Calculated properties

[r²SCAN] YIrF6 (space group R-3): mean Bader charge (Y) = 2.43 e, mean Bader charge (Ir) = 1.80 e, mean Bader charge (F) = -0.70 e